B3LYP-D4/C-PCM run on second transition state in the aqueous cleavage of the Si-N bond of Si(CH3)3-NHSiH3 (a cluster model of SiCN) by two HF, 3 further explicit waters, etchant at 1 mol/L, its parts already together, associative path; at this point: Si-N breaks finished: Si–N distance to the leaving group = 2.417 angstrom, absolute value of the imaginary frequency = 65 cm-1
PBEsol on HSE06 geometries run on 3C-SiC in F-43m, Cr on Si's site, 3C polytype, charge +1, spin 1/2, about D2d symmetry, nucleus: Cr with 4 C at 1.89 to 1.90 Å, part of the defect and with the most spin (remark: transition-metal guests' couplings missed their lab check; the orbital term is left out, and may be large) finished: ⁵³Cr isotropic hyperfine parameter a = 18.4 MHz, chromium-53 anisotropic hyperfine coupling T (A∥ = a_iso + 2T) = 19.9 MHz
HSE run on interstitial H in amorphous In-Si-Zn oxide (In:Si:Zn = 3:1:2), mean over sites (remark: a learned potential made the glass; not checked against measurements; leaves out levels buried in the valence band, so may be too shallow; some of its traps are shallow in r2SCAN, and may ionise in a larger cell) finished: filled Kohn-Sham defect level relative to the conduction band minimum, charge -1, as a hydroxyl beside two trapped electrons = -0.93 eV
HSE run on interstitial O near the interface of GeO2 on Ge(001), 5.2 Å into the amorphous GeO2 from interface 1, bonded to 1 Ge + 1 O at charge 0, bonded to 2 Ge at charge -2 (remark: one site in one model; the defect moves or rebonds away from this site; its depth differs with its charge; this method missed its lab check) finished: thermodynamic charge-state transition energy (0/-2) from the top of the germanium valence band = 0.24 eV, EC − Et (0/-2, Ge) = 0.43 eV, ε(0/-2) − E_VBM, a-GeO2 = 3.64 eV, energy from the 0/-2 transition level up to the amorphous GeO2 CBM = 1.55 eV
PBEsol on HSE06 geometries run on monoclinic ZrO2, titanium incorporated on the zirconium sublattice adjacent to a fluorine interstitial, charge -2, spin 1/2, about C1 symmetry, nucleus: F with 3 Zr at 2.21 to 2.38 Å and 5 O at 2.30 to 2.53 Å, part of the defect, 3.26 Å from the atom with the most spin finished: atomic spin population (Voronoi partitioning) = 0.005 electrons
HSE06-D3(BJ) on r²SCAN+rVV10 geometries run on bilayer of ZrSSe (S-Zr-Se from the bottom) on ZrSSe (Se-Zr-S from the bottom) in AcB BaC stacking, site letters run upward through the stack, cations lowercase and anions uppercase (remark: not checked against measurements; sensitive to the layer spacing, which this method didn't relax) finished: energy above the AcB CbA stacking = 86.98 meV per unit cell
binary-encounter-Bethe (BEB) theory on G0W0 levels//ωB97X-D3(BJ) run on gaseous GaCl2(OH2), name: aquadichlorogallium (remark: not checked against measurements) finished: total ionization cross section at an incident electron energy of 70 eV = 12.4 Å², total ionization cross section at an incident electron energy of 100 eV = 12.0 Å², total ionization cross section at an incident electron energy of 200 eV = 9.69 Å², total ionization cross section at an incident electron energy of 500 eV = 5.92 Å², total ionization cross section at an incident electron energy of 1000 eV = 3.69 Å²
r²SCAN+rVV10//rev-vdW-DF2 run on the reaction Al(C2H5)F2* → Al(C2H5)F* + F* on Al/Ru-terminated RuAl(110) (remark: this method puts whole depositions too far uphill; the slab's lower magnetic state isn't used) finished: energy of reaction with all species adsorbed separately = 0.64 eV
r²SCAN run on Ge, carbon substitutional adjacent to a nitrogen substitutional, at the measured lattice, charge 0, C3v symmetry, atom: the defect's N, with 3 Ge as neighbours (remark: the cell may be too small) finished: on-site IFC along the stiffest principal axis (rest of the lattice fixed) = 14.9 eV/Å², self-force constant along the middle principal axis with the rest of the lattice frozen = 14.8 eV/Å², self-force constant along the softest principal axis with the rest of the lattice frozen = 3.13 eV/Å²
harmonic transition-state theory on RPBE//rev-vdW-DF2 run on the reaction Rh(EtCp)(cod)* → Rh(EtCp)* + cod* on Rh(211) precovered with 11.2 H per nm², 1.78 nm² cell, cod: 1,5-cyclooctadiene (remark: an adsorbate's ring lies on the surface, and has nearly left its metal; the barrier may be too high, as the path starts above the reactants' lowest state; a lower path, on which other bonds change too, may exist; DFT didn't follow the whole path; may be too fast, as any rise to the separated fragments isn't counted; the reactant is unbound in this method, so this means little) finished: log10 of the forward rate constant in s⁻¹ at 200 °C = -6.6, log10 of the forward rate constant in s⁻¹ at 300 °C = -3.2, log10 of the forward rate constant in s⁻¹ at 400 °C = -0.8
rev-vdW-DF2 run on adsorbate-free Ru(0001), band of the C-H stretch of CH bonded to two C and Co (5 modes per cell) at the reacting site after the step CoCp(CO)2 → Co(C5H5)(CO)* + CO*, cell area 1.0 nm² (remark: the product may have lower forms) finished: d_avg of the bonds involved in the stretching mode = 1.089 angstrom
HSE run on zinc-blende GaAs in F-43m, interstitial Ta, net spin 2 μB at charge +1 and 1 μB at charge 0 finished: (+/0) CTL above the VBM = 1.29 eV, donor ionization energy (+/0) = 0.06 eV
optB86b-vdW on r²SCAN geometries run on NbN in P-6m2, gallium incorporated on the niobium sublattice, element-rich limits at μi = μi(pure element) or where a vacancy formation energy reaches zero, other compounds neglected (remark: not checked against measurements) finished: dissolution energy of Ga from bulk Ga (Nb-rich) = 4.08 eV, dissolution energy of Ga from bulk Ga (N-rich) = 1.41 eV
HSE06//r²SCAN+rVV10 run on diamond(111), with one H on each top C atom, after replacing 4.6 H per nm² by Cl, reaction H(surface) + 1/2 Cl2(g) → Cl(surface) + 1/2 H2(g), 0.88 nm² surface cell (remark: r2SCAN+rVV10 missed its lab check on metals) finished: average ΔE of reaction over the coverage range from zero to the present coverage = -0.03 eV
r²SCAN run on Ga2O3 (amorphous), O atom (bonded to 3 Ga; 3.98 Å from the defect) at interstitial H (charge -1; as H on metal; nearest metals Ga at 1.5 Å, Ga at 2.4 Å, Ga at 3.1 Å, Ga at 3.2 Å and Ga at 3.3 Å) (remark: such values missed their lab check; a learned potential made the glass; usually not the lowest form at this charge) finished: C_Q(¹⁷O) = 5.56 MHz, EFG asymmetry parameter η = 0.48
HSE run on GaN, cadmium incorporated on the gallium sublattice adjacent to a fluorine interstitial, ground-state structure at each charge state q (remark: the spin is unsure; not checked against measurements) finished: change in defect formation energy at -1.5% volumetric strain under hydrostatic deformation, charge state 0 = 364 meV, change in defect formation energy at +1.5% volumetric strain under hydrostatic deformation, charge state 0 = -354 meV, formation energy at -2% (001) biaxial strain relative to the unstrained crystal, q = 0 = 493 meV, formation energy at +2% (001) biaxial strain relative to the unstrained crystal, q = 0 = -529 meV, formation enthalpy change of the defect in charge state 0 with uniaxial loading along [100] to -1% strain, preferred orientation = 74 meV, formation enthalpy change of the defect in charge state 0 with uniaxial loading along [100] to +1% strain, preferred orientation = -96 meV
transition-state theory on r²SCAN+rVV10 run on α-cristobalite SiO2(101) with 4.9 single silanols per nm², reaction O-Sc(C5H5)2* + O3 → O-Sc(C5H5)(C5H5O3)* (oxidant's insertion; following O-H* + ScCp3 → O-Sc(C5H5)2* + CpH; the grafted Sc is bonded to one O and one OH of the surface), 1.63 nm² cell (remark: not checked against measurements; one determinant describes ozone poorly) finished: log10 of the reaction rate per free site in s⁻¹ from the gas at 1 Torr and 300 °C = 4.3, log10 of the reaction rate per free site in s⁻¹ from the gas at 1 Torr and 400 °C = 3.8, log10(k/s⁻¹) from the adsorbed state at 100 °C = 9.1, log10(k/s⁻¹) from the adsorbed state at 200 °C = 9.7, log10(k/s⁻¹) from the adsorbed state at 300 °C = 10.1, log10(k/s⁻¹) from the adsorbed state at 400 °C = 10.3
TASK run on V_O + N near the interface of a-HfO2 on a-InGa3Zn2O8, 0.1 Å from interface 2 on the amorphous HfO2 side (remark: one site in one model; a metastable level in HSE06; the defect moves or rebonds away from this site; includes a wider rearrangement of the stack; the same calculation in HSE06 missed its lab check) finished: ε(+3/+2) − E_VBM, a-InGa3Zn2O8 = 1.55 eV
r²SCAN run on Σ3 (112)[1-10] symmetric tilt grain-boundary diffusion of the substitutional Cu–vacancy pair, vacancy on Rh sites, in CsCl-type RhAl (remark: not checked against measurements; a path might leave an antisite behind) finished: migration barrier Em, [11-1] direction = 3.69 eV, lowest activation energy for migration along the boundary minus that in the bulk = -0.04 eV, migration barrier in the easiest direction minus the bulk's, plus the segregation energy = -0.97 eV
r²SCAN run on BN in P63mc, WZ, [2-1-10] tension, other σij = 0 (remark: past the first instability in r2SCAN) finished: d_min(B–N) at peak stress (neighbor pairs of the unstrained lattice) = 1.51 angstrom, longest B-N distance at maximum stress among pairs that are neighbours in the undeformed lattice = 1.82 angstrom
r²SCAN run on β-Si3N4 in P63/m, magnesium incorporated on the silicon sublattice adjacent to a silicon-on-nitrogen antisite, on N bonded to 3 Si at 1.74 Å on average, magnetization 1 μB per cell at charge -2 and 0 μB per cell at charge -3 (remark: the pair isn't bound at some charges; such energies were too low in their lab check) finished: vertical emission energy for radiative electron capture at charge state -2 = 0.20 eV, vertical photoionization energy for electron emission from charge state -3 = 2.40 eV, vertical emission energy for radiative hole capture at charge state -3 = 2.59 eV, Franck-Condon photoionization energy for hole release from charge -2 = 4.78 eV
r²SCAN run on interstitial O defect in the near-interface region of a HfO2/SiO2/Si0.75Ge0.25(001) stack with the Si0.75Ge0.25 strained to match Si, depth 0.9 Å into a-SiO2 above interface 1, the upper Si0.75Ge0.25(001) face, Si coordination 2 at charge 0 and 2 at charge -2 (remark: one site in one model; a metastable level in HSE06; its rebonding leaves an atom further out short of a bond; the defect moves or rebonds away from this site; not converged with the cell's size; the same calculation in HSE06 missed its lab check) finished: energy of the 0/-1 transition level relative to the valence-band edge of Si0.75Ge0.25 = 0.43 eV
rev-vdW-DF2 run on bare (101) surface of anatase TiO2, ordered monolayer of the carboxylic acid C7HF5O2 (R-COOH → RCOO* + H*, R = pentafluorophenyl, H* on a surface anion), 2.58 molecules/nm², 1 per cell (remark: not checked against measurements) finished: reaction energy per molecule relative to the uncoated surface and gas-phase molecules (negative = favorable) = -1.72 eV, ΔE_rxn per unit area (vs uncoated surface + gas, negative if exothermic) = -4.4 eV/nm²
PBE0-D3(BJ)/SMD//B3LYP-D4 with 12 explicit outer waters run on reaction [TiO(OH)4]²⁻ + C6H6O ⇌ [TiO(C6H5O)(OH)3]²⁻ + H2O in aqueous solution, ligand, in any protonation state: phenolate (remark: not checked against measurements, and ωB97M-V/SMD's mean absolute error on binding constants is 2.5 log units) finished: log10(Keq) at T = 25 °C = 1.7